Simulation summary

gas-phase reaction MoOF4 + SiH(OSiH3)3 → MoH(O)F3 + SiF(OSiH3)3, second reactant: a molecular model of a hydride; surface modeled: silica | ωB97M-V//ωB97X-D3(BJ) (remark: not checked against measurements) | Δ_rH(298 K) -49.0 kJ mol⁻¹ | reaction free energy ΔG at 100 °C and 1 bar -55.2 kJ mol⁻¹ | reaction free energy ΔG at 200 °C and 1 bar -56.9 kJ mol⁻¹ | reaction free energy ΔG at 300 °C and 1 bar -58.6 kJ mol⁻¹ | reaction free energy ΔG at 400 °C and 1 bar -60.2 kJ mol⁻¹
gas-phase reaction SiCl3OCH3 → SiCl3O + CH3 | r2SCAN+rVV10//PBE0-D3(BJ) (remark: not checked against measurements) | Δ_rH(298 K) 379.6 kJ mol⁻¹
vapor-phase conversion of AlF3 and SiH2Cl2 into AlHF2 and SiHCl2F by exchange of ligands | PW6B95-D3(BJ)//ωB97X-D3(BJ) (remark: not checked against measurements) | Δ_rH(298 K) 20.5 kJ mol⁻¹
gas-phase reaction V(NEtMe)4 + H2O → V(NEtMe)3(OH) + HNEtMe | r2SCAN-D4//PBE0-D3(BJ) (remark: not checked against measurements) | ΔH_rxn at 298 K -32.5 kJ mol⁻¹
the gas-phase reaction Rh(thd)3 + H2 → RhH(thd)2 + Hthd, thd: 2,2,6,6-tetramethyl-3,5-heptanedionato | r2SCAN-D4//PBE0-D3(BJ) (remark: not checked against measurements) | ΔH_rxn at 298 K 92.9 kJ mol⁻¹
gas-phase reaction Ge(NiPr2)4 → GeH(NiPr2)3 + iPrN=CMe2 | ωB97M-V//PBE0-D3(BJ) (remark: not checked against measurements) | ΔH_rxn at 298 K 17.9 kJ mol⁻¹ | free energy change ΔG for the reaction at 298 K, 1 bar -56 kJ mol⁻¹ | free energy change ΔG for the reaction at 500 K, 1 bar -104 kJ mol⁻¹ | free energy change ΔG for the reaction at 700 K, 1 bar -151 kJ mol⁻¹
the gas-phase reaction ZrCp(OiPr)3 → ZrCp(OH)(OiPr)2 + propene | ωB97M-V//PBE0-D3(BJ) (remark: not checked against measurements) | ΔH_rxn at 298 K 71.0 kJ mol⁻¹ | free energy change ΔG for the reaction at 298 K, 1 bar 15 kJ mol⁻¹ | free energy change ΔG for the reaction at 500 K, 1 bar -26 kJ mol⁻¹ | free energy change ΔG for the reaction at 700 K, 1 bar -68 kJ mol⁻¹
gas-phase reaction ZrCl3(OiPr) → ZrHCl3 + Me2CO | r2SCAN-D4//PBE0-D3(BJ) (remark: not checked against measurements) | ΔH_rxn at 298 K 260.5 kJ mol⁻¹
WO2Cl2 + SiCl2 → WO2(SiCl3)Cl (insertion, gas phase) | PBE0-D3(BJ)//ωB97X-D3(BJ) (remark: the same calculation in ωB97M-V missed its lab check on transition metals' reaction enthalpies) | Δ_rH(298 K) -121.8 kJ mol⁻¹
gas-phase reaction WHBr5 → WBr4 + HBr | ωB97M(2)//PBE0-D3(BJ) (remark: not checked against measurements) | ΔH_rxn at 298 K -6.8 kJ mol⁻¹
vapor-phase conversion of NbI5 and AlH3 into NbHI4 and AlH2I by exchange of ligands | CCSD(T)//ωB97X-D3(BJ) (remark: not checked against measurements) | Δ_rH(298 K) -65.9 kJ mol⁻¹
the gas-phase reaction SiH2I2 + HF → SiHFI2 + H2 | ωB97M(2)//PBE0-D3(BJ) | ΔH_rxn at 298 K -117.2 kJ mol⁻¹